Calculated properties

Lu3Rh2Pt [P4/mmm] by r2SCAN+SOC (remark: doubtful) => mean density of states in a window of roughly ±0.2 eV centred on E_F 0.394 states/eV per atom
Ta2Mo5 [I4/mmm] by HSE12s => mean density of states in a window of roughly ±0.2 eV centred on E_F 0.387 states/eV per atom
CrFe2Cu [I4/mmm] by PBEsol+SOC (remark: doubtful) => mean density of states in a window of roughly ±0.2 eV centred on E_F 0.750 states/eV per atom, highest spin magnetic moment among all atomic sites 1.869 Bohr magnetons, largest orbital moment magnitude on any atom 0.049 Bohr magnetons
Al2Au2Sn [P3m1] by OFR2 => mean density of states in a window of roughly ±0.2 eV centred on E_F 0.382 states/eV per atom
MgLa2 [I4/mmm], pressurized to 4.5 GPa by HSE06 => mean density of states in a window of roughly ±0.2 eV centred on E_F 0.758 states/eV per atom, average v_F 5.586 10⁵ m/s
rutile-type IrO2 by HSE06 => mean density of states in a window of roughly ±0.2 eV centred on E_F 0.377 states/eV per atom
TaMo2S3Se3 [Cm], +1.5% (001) biaxial strain, out-of-plane dimension fixed by rev-vdW-DF2 => mean density of states in a window of roughly ±0.2 eV centred on E_F 0.369 states/eV per atom, energy relative to the unstrained structure 3.140 meV per atom, ⟨σ_∥⟩ (tension positive) 1.836 GPa
LaIrSn2 [Cmcm], using the LaIrGa2 cell parameters by HSE06 => mean density of states in a window of roughly ±0.2 eV centred on E_F 0.327 states/eV per atom
PdCuSn4 [P4/mmm] by vdW-DF3-opt1 => mean density of states in a window of roughly ±0.2 eV centred on E_F 0.364 states/eV per atom
Ti6Ge2Pt [P-62m], using the Ti6Ge2Si cell parameters by WC => mean density of states in a window of roughly ±0.2 eV centred on E_F 1.267 states/eV per atom
Hf2O3 [C2/m], under uniaxial strain of +0.75% in the [010] direction by PBEsol => mean density of states in a window of roughly ±0.2 eV centred on E_F 0.368 states/eV per atom, energy relative to the unstrained structure 0.465 meV per atom, tension-positive uniaxial stress 1.419 GPa
Au2SnSb [P4/mmm] by r2SCAN => mean density of states in a window of roughly ±0.2 eV centred on E_F 0.425 states/eV per atom, average v_F 11.92 10⁵ m/s
V4C2GaSn [P-6m2] by SCAN+rVV10 => mean density of states in a window of roughly ±0.2 eV centred on E_F 0.616 states/eV per atom
MnNi3S4 [P-43m] by PBEsol+SOC => mean density of states in a window of roughly ±0.2 eV centred on E_F 0.498 states/eV per atom
YCoIr4 [Cmmm], at 10 GPa by LDA => mean density of states in a window of roughly ±0.2 eV centred on E_F 1.265 states/eV per atom
Ge4SiC [P3m1] by WC => mean density of states in a window of roughly ±0.2 eV centred on E_F 0.133 states/eV per atom
GeSi6C [Amm2], -0.75% uniaxial strain along [001] by r2SCAN => mean density of states in a window of roughly ±0.2 eV centred on E_F 0.071 states/eV per atom, energy relative to the unstrained structure 0.495 meV per atom, tension-positive uniaxial stress -1.075 GPa
Au2AgIn [I4/mmm] by optB86b-vdW => mean density of states in a window of roughly ±0.2 eV centred on E_F 0.319 states/eV per atom, average v_F 11.86 10⁵ m/s
V2Cr2C3 [C2/m], +1.5% (001) biaxial strain, out-of-plane dimension fixed by r2SCAN => mean density of states in a window of roughly ±0.2 eV centred on E_F 0.670 states/eV per atom, energy relative to the unstrained structure 7.690 meV per atom, ⟨σ_∥⟩ (tension positive) 8.290 GPa
Pt5Pd [P4/mmm] by PBEsol => mean density of states in a window of roughly ±0.2 eV centred on E_F 1.821 states/eV per atom
RaIrPtSe6 [P312] by SCAN => mean density of states in a window of roughly ±0.2 eV centred on E_F 0.764 states/eV per atom
FeCuSi [P6_3/mmc] by rev-vdW-DF2 (remark: not the ground state) => mean density of states in a window of roughly ±0.2 eV centred on E_F 0.655 states/eV per atom, spin polarisation near the Fermi level -34.38 %, highest spin magnetic moment among all atomic sites 1.338 Bohr magnetons
BaTlO3 [Pm-3m] by r2SCAN => mean density of states in a window of roughly ±0.2 eV centred on E_F 0.281 states/eV per atom, arithmetic mean of the Voigt and Reuss shear moduli 54.90 GPa, modulus of elasticity (Hill average) 141.4 GPa, second-order elastic constant C11 204.7 GPa, second-order elastic constant C12 64.34 GPa, second-order elastic constant C44 46.56 GPa
orthorhombic Cu3Ge, (001) biaxial strain, ε = +1% by PBEsol => mean density of states in a window of roughly ±0.2 eV centred on E_F 0.268 states/eV per atom, energy relative to the unstrained structure 1.219 meV per atom, ⟨σ_∥⟩ (tension positive) 1.800 GPa